a SrCaCuSi<sub>3</sub>(001) slab (#69) (a half-occupied layer of Sr termination above 2 Si) was studied in r2SCAN, where its Sr surface-atom displacement along the outward normal, referenced to the slab center equals 0.01 Å. Within r2SCAN, a TaVO<sub>5</sub>(101) slab (#85) (O termination above a half-occupied layer of O and O) is found to have an O surface-atom displacement along the outward normal, referenced to the slab center of 0.38 Å. a cubic SnO<sub>2</sub>(111) slab (#205) (3 O termination above Sn<sub>4</sub>O<sub>2</sub>) was studied in r2SCAN, where its O surface-atom displacement along the outward normal, referenced to the slab center equals 0.06 Å. The (10-10) surface of Pd3B (P6322) (ending in half a plane of Pd over Pd2B) was studied in r2SCAN, where its Pd surface-atom displacement along the outward normal, referenced to the slab center equals -0.18 Å.